DFT results

1. reaction Rh(acac)(cod)* + O* → Rh(cyclo[CH2CH2CHCHCH2CHCHCH])(acac)* + OH* on Rh(111) precovered with 7.6 O per nm², 1.57 nm² cell, acac: acetylacetonate, cod: 1,5-cyclooctadiene: harmonic transition-state theory on rev-vdW-DF2 (remark: this method missed its lab check on clean surfaces' barriers; the layer rearranges into a higher form than its reference, and a lower one may exist; the layer has a lower arrangement that the search missed; the search may have missed a lower arrangement of the layer; may be too fast, as any rise to the separated fragments isn't counted) log10 of the forward rate coefficient in s⁻¹ per surface site at 200 °C, for unit coverages of the reactants -5.7, log10 of the forward rate coefficient in s⁻¹ per surface site at 300 °C, for unit coverages of the reactants -2.6, log10 of the forward rate coefficient in s⁻¹ per surface site at 400 °C, for unit coverages of the reactants -0.4
2. Al2O3 film on a cation-terminated (001) In0.5Ga0.5As substrate, added Cl atom (bonded to 1 Ga at 2.26 Å; 0.5 Å into the amorphous Al2O3 from the interface) at a Ga dangling bond (backed by two As and one O) with added Cl (charge 0; 0.1 Å into the In0.5Ga0.5As from the interface) in a stack: HSE06 (remark: one small model of the interface; the alloy is an ordered stand-in) IAO-derived net atomic charge q(Cl) in the ground state -0.26 e
3. beta-gallium(III) oxide (C2/m), beryllium at the gallium position, charge +1, spin 1, on the Ga site with 4 O at a mean 1.84 Å, about C1 symmetry, nucleus: Ga with 6 O at 1.91 to 2.13 Å, 4.25 Å from the atom with the most spin: HSE06 (remark: a lower, rearranged state exists) ⁶⁹Ga nuclear quadrupole coupling eQV_zz/h 17.0 MHz, EFG asymmetry parameter η 0.81, spin density integrated over the atom's Voronoi cell -0.006 electrons, l = 0 projected spin population in the atom's PAW sphere -0.002 electrons, p-projected spin magnetization within the atom's PAW sphere -0.004 electrons, integrated d spin density inside the atomic PAW sphere -0.001 electrons
4. Cu2O (Pn-3m), interstitial P, in the lowest form on its migration path: HSE06 (remark: a rival form or path lies close; not checked against measurements) trace of the relaxation volume tensor for q = +1, EF at the VBM 16.9 Å^3, relaxation volume in charge state +1 with the Fermi level at the conduction band minimum 20.8 Å^3
5. H-terminated Ge(110) (one H per surface Ge atom), etch step (*Ge)(*GeH)2Ge• + CH3F(g) → (*Ge)(*GeH)2GeF + CH3(g) (the dangling bond taking F from CH3F), 1.36 nm² surface cell: RPBE//r²SCAN+rVV10 (remark: r2SCAN+rVV10 missed its lab check on barriers; semilocal DFT tends to lower or remove radicals' barriers) energy barrier from the adsorbed reactants to the transition state 0.97 eV, transition-state energy minus the sum of the isolated reactant energies 1.05 eV, energy barrier for the back reaction from the adsorbed product complex 0.82 eV, effective activation energy Ea,eff (largest rise from any state to any subsequent state, desorption included) 1.05 eV
6. In-Zn-O in the amorphous phase (In:Zn at. ratio 1:2), Zn atom (bonded to 5 O at 1.99 to 2.43 Å), melt-quench model no. 7, without defects: r²SCAN (remark: such values missed their lab check; a learned potential made the glass) QCC C_Q for Zn-67 18.8 MHz, EFG asymmetry parameter η 0.31
7. 4H-silicon carbide, pair made of fluorine in an interstitial position and scandium at the silicon position, 4H polytype, charge -2, Cs symmetry, atom: the defect's F, with 3 Si, 1 Sc and 4 C as neighbours: r²SCAN highest single-atom vibrational wavenumber with all other atoms frozen 491 cm-1, ν̃_E (intermediate-stiffness axis, all other atoms fixed) 488 cm-1, Einstein wavenumber along the softest principal axis (all other atoms fixed) 393 cm-1
8. phosphosilicate glass with one P to eight Si (modelled as Si32P4O74), reaction Si-O + H2S → Si-SH + H-O of one molecule with one Si-O bond, at one 1.61 Å bond picked as typical, with the attacked Si bonded to 4 O, and the leaving O to 2 Si at an angle of 158° to the bond: r²SCAN on r²SCAN+rVV10 geometries (remark: barely checked against measurements; the glass is a bond-switching model; probably about 0.2 eV too low, to judge by coupled cluster on molecules) transition state energy ETS (referenced to the free gas and pristine glass) 2.69 eV, barrier to reaction from the molecule's energetically most favourable state beside the bond 2.56 eV
9. m-zirconium dioxide, pair made of an oxygen self-interstitial and germanium at the zirconium position, charge +1, spin 1/2, about C1 symmetry, nucleus: Ge with 6 O at 1.84 to 1.97 Å, part of the defect, 2.69 Å from the atom with the most spin: PBEsol on HSE06 geometries ⁷³Ge quadrupolar coupling constant -11.2 MHz, spin density integrated over the atom's Voronoi cell -0.004 electrons
10. a single Cr adatom on Cu(111): transition-state theory on PBEsol with r²SCAN+rVV10's prefactor (remark: the same calculation in r2SCAN+rVV10 missed its lab check on barriers; only a scale, as the barrier is under 3 kT) hopping rate per path in the easiest direction at 25 °C 5.3e+11 s⁻¹, hopping rate per path in the easiest direction at 100 °C 6.6e+11 s⁻¹, hopping rate per path in the easiest direction at 250 °C 8.4e+11 s⁻¹, hopping rate per path in the easiest direction at 400 °C 9.6e+11 s⁻¹
11. cubic gallium(III) phosphide, pair made of a gallium-site vacancy and oxygen at the phosphorus position, charge 0, spin 1, about C3v symmetry, nucleus: Ga with 4 P at 2.34 to 2.37 Å, 2.34 Å from the atom with the most spin, mean of 3 alike: PBEsol on HSE06 geometries spin density integrated over the atom's Voronoi cell 0.009 electrons
12. In-Ga-O in the amorphous phase (In:Ga at. ratio 1:5), O atom (bonded to 1 In and 2 Ga; 3.36 Å from the defect) at interstitial H (charge -1; as H on metal; nearest metals Ga at 1.5 Å, Ga at 3.0 Å, Ga at 3.0 Å, Ga at 3.2 Å and Ga at 3.3 Å): LAK on r²SCAN geometries (remark: such values missed their lab check; a learned potential made the glass; usually not the lowest form at this charge) nuclear quadrupole coupling constant C_Q of ¹⁷O 4.73 MHz